DFT results

r2SCAN on r2SCAN+rVV10 geometries predicts that a surface Cu atom (bonded to 9 Cu, and to Ti of the adsorbate; level with the adsorbate-free surface's top heavy atom) beside intact adsorbed Ti(OMe)4 on pristine copper (111) substrate (surface concentration Γ = 1.14 nm⁻²) has a Bader atomic charge q(Cu) in the electronic ground state of -0.08 e and a net Bader charge of the core-ionized copper atom, core-hole charge included of 0.39 e.